{"formula": "wurtzite ZnO", "sg": "P63mc", "case": "Cu on Zn's site next to a vacancy of O, net spin 1 μB at charge +2 and 0 μB at charge +1", "xc": "HISS + one-dimensional multiphonon theory with HSE06 coupling", "remark": "such values missed their lab check badly, and real capture can be far faster", "electron trapping cross-section at 300 K, direct multiphonon mechanism, trap charge +2 before capture [cm²]": 2.6e-14}
{"formula": "baddeleyite (ZrO2)", "case": "platinum atom occupying a zirconium lattice site, spin state with total moment 1 μB for defect charge -3 and 0 μB for defect charge -4, metastable form of the defect at charge -3", "xc": "DD-r2SCAN + one-dimensional multiphonon theory with HSE06 coupling", "remark": "it has rearranged away from the named sites; one charge is never the lowest (negative U); the repulsion is overstated; such values missed their lab check badly, and real capture can be far faster", "electron trapping cross-section at 300 K, direct multiphonon mechanism, trap charge -3 before capture [cm²]": 5.1e-21}
{"formula": "diamond cubic Si", "sg": "Fd-3m", "case": "Sn on Si's site next to interstitial Cu, net spin 0 μB at charge +1 and 1 μB at charge 0", "xc": "DD-r2SCAN + one-dimensional multiphonon theory with HSE06 coupling", "remark": "from an extrapolated curve; other routes probably dominate; such values missed their lab check badly, and real capture can be far faster", "electron trapping cross-section at 300 K, direct multiphonon mechanism, trap charge +1 before capture [cm²]": 9.6e-17}
{"formula": "wurtzite AlN", "sg": "P63mc, no. 186", "case": "carbon-vacancy pair (C_N–V_Al), spin state with total moment 0 μB for defect charge 0 and 1 μB for defect charge -1, metastable form of the defect at charge -1", "xc": "DD-r2SCAN + one-dimensional multiphonon theory with HSE06 coupling", "remark": "it has rearranged away from the named sites; one charge is never the lowest (negative U); the same atoms are lower as another defect; from an extrapolated curve; depends on where the coupling is taken; such values missed their lab check badly, and real capture can be far faster", "electron trapping cross-section at 300 K, direct multiphonon mechanism, trap charge 0 before capture [cm²]": 6e-18}
{"formula": "monoclinic HfO2", "case": "nitrogen-nitrogen pair (N_O–N_O), at O sites with 3 Hf neighbors (average 2.08 Å) and 3 Hf neighbors (average 2.08 Å), spin moment 2 μB in the +2 charge state and 1 μB in the +1 charge state", "xc": "r2SCAN + one-dimensional multiphonon theory with HSE06 coupling", "remark": "the spin is unsure; other routes probably dominate; depends on where the coupling is taken; such values missed their lab check badly, and real capture can be far faster", "electron trapping cross-section at 300 K, direct multiphonon mechanism, trap charge +2 before capture [cm²]": 6.1e-23}
{"formula": "low quartz (SiO2)", "case": "carbon-lithium pair (C_O–Li_i), spin state with total moment 1 μB for defect charge +2 and 2 μB for defect charge +1, metastable form of the defect at charge +1", "xc": "r2SCAN + one-dimensional multiphonon theory with HSE06 coupling", "remark": "one charge is never the lowest (negative U); the pair isn't bound at some charges; one vibration describes it poorly; from an extrapolated curve; near or past the s-wave limit, so it only shows fast capture; such values missed their lab check badly, and real capture can be far faster", "electron trapping cross-section at 300 K, direct multiphonon mechanism, trap charge +2 before capture [cm²]": 2.4e-13}
{"formula": "MgO", "sg": "Fm-3m, no. 225", "case": "gold atom occupying a magnesium lattice site, N↑ − N↓ equivalent to 0 μB at q = +3 and 1 μB at q = +2", "xc": "DD-r2SCAN + one-dimensional multiphonon theory with HSE06 coupling", "remark": "other routes probably dominate; the repulsion is overstated; such values missed their lab check badly, and real capture can be far faster", "direct multiphonon-emission cross section for valence-band hole capture at 300 K, q = +2 [cm²]": 5.9e-24}
{"formula": "ordered Hf0.5Zr0.5O2", "sg": "Pc, no. 7", "case": "interstitial nitrogen atom, spin state with total moment 0 μB for defect charge +3 and 1 μB for defect charge +2, metastable form of the defect at charge +2", "xc": "HISS + one-dimensional multiphonon theory with HSE06 coupling", "remark": "the carrier changes its orbital on the way; one vibration describes it poorly; from an extrapolated curve; near or past the s-wave limit, so it only shows fast capture; such values missed their lab check badly, and real capture can be far faster", "electron trapping cross-section at 300 K, direct multiphonon mechanism, trap charge +3 before capture [cm²]": 2.1e-13}
{"formula": "zinc-blende InP", "case": "indium-on-phosphorus antisite defect, N↑ − N↓ equivalent to 2 μB at q = 0 and 1 μB at q = -1", "xc": "r2SCAN + one-dimensional multiphonon theory with HSE06 coupling", "remark": "from an extrapolated curve; other routes probably dominate; such values missed their lab check badly, and real capture can be far faster", "electron trapping cross-section at 300 K, direct multiphonon mechanism, trap charge 0 before capture [cm²]": 5.3e-19, "direct multiphonon-emission cross section for valence-band hole capture at 300 K, q = -1 [cm²]": 4.8e-19}
{"formula": "rutile GeO2", "case": "mercury atom occupying a germanium lattice site, N↑ − N↓ equivalent to 2 μB at q = 0 and 1 μB at q = -1", "xc": "DD-r2SCAN + one-dimensional multiphonon theory with HSE06 coupling", "remark": "from an extrapolated curve; such values missed their lab check badly, and real capture can be far faster", "electron trapping cross-section at 300 K, direct multiphonon mechanism, trap charge 0 before capture [cm²]": 5.2e-24}
{"formula": "C-type Y2O3", "case": "vanadium atom occupying an yttrium lattice site, Y site with O coordination number 6 and average bond distance 2.28 Å, supercell moment 2 μB for charge 0, 3 μB for charge -1", "xc": "r2SCAN + one-dimensional multiphonon theory with HSE06 coupling", "remark": "the host also self-traps holes; from an extrapolated curve; other routes probably dominate; such values missed their lab check badly, and real capture can be far faster", "direct multiphonon-emission cross section for valence-band hole capture at 300 K, q = -1 [cm²]": 4.2e-24}
{"formula": "wurtzite GaN", "case": "zinc-vacancy pair (Zn_Ga–V_N), N↑ − N↓ equivalent to 0 μB at q = +2 and 1 μB at q = +1", "xc": "DD-r2SCAN + one-dimensional multiphonon theory with HSE06 coupling", "remark": "one charge is never the lowest (negative U); such values missed their lab check badly, and real capture can be far faster", "direct multiphonon-emission cross section for valence-band hole capture at 300 K, q = +1 [cm²]": 2.7e-18}
{"formula": "tetragonal rutile SnO2", "case": "mercury atom occupying a tin lattice site, N↑ − N↓ equivalent to 1 μB at q = -1 and 0 μB at q = -2", "xc": "DD-r2SCAN + one-dimensional multiphonon theory with HSE06 coupling", "remark": "such values missed their lab check badly, and real capture can be far faster", "electron trapping cross-section at 300 K, direct multiphonon mechanism, trap charge -1 before capture [cm²]": 1.7e-18}
{"formula": "Si2N2O", "sg": "Cmc21, no. 36", "case": "vanadium atom occupying a silicon lattice site, N↑ − N↓ equivalent to 0 μB at q = +1 and 1 μB at q = 0", "xc": "HSE06 + one-dimensional multiphonon theory", "remark": "depends on where the coupling is taken; such values missed their lab check badly, and real capture can be far faster", "direct multiphonon-emission cross section for valence-band hole capture at 300 K, q = 0 [cm²]": 1.1e-19, "direct multiphonon-emission cross section for valence-band hole capture at 150 K, q = 0 [cm²]": 1.2e-19, "direct multiphonon-emission cross section for valence-band hole capture at 450 K, q = 0 [cm²]": 1.3e-19, "direct multiphonon hole capture coefficient at 300 K for the defect in charge state 0 [cm³/s]": 8.6e-13, "thermal activation energy of σp near 300 K, hole capture by the defect in charge state 0 [eV]": 0.00}
{"formula": "InGaZnO4", "sg": "P2/m, no. 10", "case": "nitrogen-silicon pair (N_O–Si_Ga), cation-ordered cell, O site with 2 Ga + 2 Zn neighbours and average bond length 2.03 Å, M = 1 μB at charge +3, M = 0 μB at charge +2", "xc": "HSE06 + one-dimensional multiphonon theory", "remark": "the pair isn't bound at some charges; such values missed their lab check badly, and real capture can be far faster", "electron trapping cross-section at 300 K, direct multiphonon mechanism, trap charge +3 before capture [cm²]": 1.2e-14, "electron trapping cross-section at 150 K, direct multiphonon mechanism, trap charge +3 before capture [cm²]": 9.1e-15, "electron trapping cross-section at 450 K, direct multiphonon mechanism, trap charge +3 before capture [cm²]": 1.4e-14, "direct multiphonon electron capture coefficient at 300 K for the defect in charge state +3 [cm³/s]": 2.7e-07, "activation energy of the electron capture cross-section near 300 K, charge state +3 [eV]": 0.01}
{"formula": "2H-WS2", "sg": "P63/mmc, no. 194", "case": "chlorine atom occupying a sulfur lattice site, N↑ − N↓ equivalent to 0 μB at q = +1 and 1 μB at q = 0", "xc": "DD-r2SCAN + one-dimensional multiphonon theory with HSE06 coupling", "remark": "such values missed their lab check badly, and real capture can be far faster", "direct multiphonon-emission cross section for valence-band hole capture at 300 K, q = 0 [cm²]": 4.6e-21}
{"formula": "monoclinic Ga2O3", "case": "nitrogen-vacancy pair (N_O–V_O), 4-fold Ga-coordinated O site (mean distance 2.01 Å) and 3-fold Ga-coordinated O site (mean distance 1.87 Å), total magnetic moment 1 μB for q = 0 and 0 μB for q = -1, metastable configuration for q = 0", "xc": "HSE06 + one-dimensional multiphonon theory", "remark": "one charge is never the lowest (negative U); such values missed their lab check badly, and real capture can be far faster", "electron trapping cross-section at 300 K, direct multiphonon mechanism, trap charge 0 before capture [cm²]": 3.3e-14, "electron trapping cross-section at 150 K, direct multiphonon mechanism, trap charge 0 before capture [cm²]": 2.8e-14, "electron trapping cross-section at 450 K, direct multiphonon mechanism, trap charge 0 before capture [cm²]": 3.7e-14, "direct multiphonon electron capture coefficient at 300 K for the defect in charge state 0 [cm³/s]": 7.5e-07, "activation energy of the electron capture cross-section near 300 K, charge state 0 [eV]": 0.01}
{"formula": "zinc-blende GaAs", "sg": "F-43m, no. 216", "case": "tin-vacancy pair (Sn_Ga–V_As), N↑ − N↓ equivalent to 0 μB at q = +2 and 1 μB at q = +1", "xc": "r2SCAN + one-dimensional multiphonon theory with HSE06 coupling", "remark": "one charge is never the lowest (negative U); the carrier changes its orbital on the way; from an extrapolated curve; such values missed their lab check badly, and real capture can be far faster", "electron trapping cross-section at 300 K, direct multiphonon mechanism, trap charge +2 before capture [cm²]": 2.9e-14}
{"formula": "C", "sg": "Fd-3m, no. 227", "case": "beryllium-vacancy pair (Be_C–V_C), N↑ − N↓ equivalent to 2 μB at q = -2 and 1 μB at q = -3", "xc": "DD-r2SCAN + one-dimensional multiphonon theory with HSE06 coupling", "remark": "an unsure charge correction; from an extrapolated curve; the repulsion is overstated; such values missed their lab check badly, and real capture can be far faster", "electron trapping cross-section at 300 K, direct multiphonon mechanism, trap charge -2 before capture [cm²]": 1.1e-22}
{"formula": "α-Al2O3", "case": "gold atom occupying an aluminum lattice site, N↑ − N↓ equivalent to 1 μB at q = +1 and 2 μB at q = 0", "xc": "r2SCAN + one-dimensional multiphonon theory with HSE06 coupling", "remark": "the carrier changes its orbital on the way; from an extrapolated curve; other routes probably dominate; depends on where the coupling is taken; such values missed their lab check badly, and real capture can be far faster", "direct multiphonon-emission cross section for valence-band hole capture at 300 K, q = 0 [cm²]": 1.4e-19}
{"formula": "hexagonal La2O3", "case": "silicon atom occupying a lanthanum lattice site, spin state with total moment 1 μB for defect charge 0 and 0 μB for defect charge -1, metastable form of the defect at charge 0", "xc": "r2SCAN + one-dimensional multiphonon theory with HSE06 coupling", "remark": "one charge is never the lowest (negative U); depends on where the coupling is taken; such values missed their lab check badly, and real capture can be far faster", "electron trapping cross-section at 300 K, direct multiphonon mechanism, trap charge 0 before capture [cm²]": 7.5e-16}
{"formula": "cubic Sc2O3", "sg": "Ia-3", "case": "vacancy of O, net spin 0 μB at charge 0 and 1 μB at charge -1", "xc": "HISS + one-dimensional multiphonon theory with HSE06 coupling", "remark": "such values missed their lab check badly, and real capture can be far faster", "electron trapping cross-section at 300 K, direct multiphonon mechanism, trap charge 0 before capture [cm²]": 1.1e-14}
{"formula": "Ge-I", "case": "phosphorus-phosphorus pair (P_Ge–P_Ge), N↑ − N↓ equivalent to 1 μB at q = +1 and 0 μB at q = 0", "xc": "HISS + one-dimensional multiphonon theory with HSE06 coupling", "remark": "the pair isn't bound at some charges; from an extrapolated curve; other routes probably dominate; such values missed their lab check badly, and real capture can be far faster", "electron trapping cross-section at 300 K, direct multiphonon mechanism, trap charge +1 before capture [cm²]": 1.5e-15}
{"formula": "rhombohedral perovskite LaAlO3", "case": "calcium atom occupying a lanthanum lattice site, N↑ − N↓ equivalent to 1 μB at q = 0 and 0 μB at q = -1", "xc": "HSE06 + one-dimensional multiphonon theory", "remark": "from an extrapolated curve; near or past the s-wave limit, so it only shows fast capture; such values missed their lab check badly, and real capture can be far faster", "direct multiphonon-emission cross section for valence-band hole capture at 300 K, q = -1 [cm²]": 1.2e-14, "direct multiphonon-emission cross section for valence-band hole capture at 150 K, q = -1 [cm²]": 9.4e-15, "direct multiphonon-emission cross section for valence-band hole capture at 450 K, q = -1 [cm²]": 1.4e-14, "direct multiphonon hole capture coefficient at 300 K for the defect in charge state -1 [cm³/s]": 8.6e-08, "thermal activation energy of σp near 300 K, hole capture by the defect in charge state -1 [eV]": 0.01}